Calculated properties

transition-state theory on HSE06-D3(BJ)//r²SCAN+rVV10 gives bis(N,N'-diisopropylacetamidinato)cobalt adsorbed on a full inhibitor layer of (dimethylamino)trimethylsilane (bound by SiMe3(NMe2) + H* → SiC3H9* + C2H7N; 0.7 per nm²) on methylated a-SiO₂ slab modeling SiOCH, bearing 2.8 Si-CH₃ groups and 1.4 OH groups per nm² (1.45 nm² cell) (remark: not checked against measurements; one patch of a glass that a learned potential made; the slab may have a lower form; with estimated vibrations) a log10 of the molecular desorption rate constant in s⁻¹ at 150 °C of 9.9 and a log10 of the molecular desorption rate constant in s⁻¹ at 250 °C of 11.9.
transition-state theory on optB88-vdW//r²SCAN+rVV10 gives tricarbonyl(cycloheptatriene)molybdenum adsorbed on a full inhibitor layer of pyridine (bound by pyridine → C5H4N* + ½ H2; 4.5 per nm²), less one molecule per cell, on TiN(100) (clean surface) (1.78 nm² cell) (remark: not checked against measurements; its electronic state is in doubt; with estimated vibrations) a log10 of the molecular desorption rate constant in s⁻¹ at 150 °C of 10.4, a log10 of the molecular desorption rate constant in s⁻¹ at 250 °C of 11.8 and a log10 of the molecular desorption rate constant in s⁻¹ at 350 °C of 12.8.